DFT results

With DFT (r2SCAN), we obtain for Ga2 Pt1 Ti1 (P4/mmm) a states at Fermi level with spin-orbit coupling of 0.46 per eV per atom.